Simulation summary

a hydrogen-like model (on r2SCAN+rVV10's band mass) gives a Na_i center in MgHg2CdTe4 in No. 121 (remark: a hydrogen-like estimate) a donor ionization energy ΔE_D from the conduction band edge of 0.01 eV and a deepest defect level measured from the nearest band edge of 0.01 eV.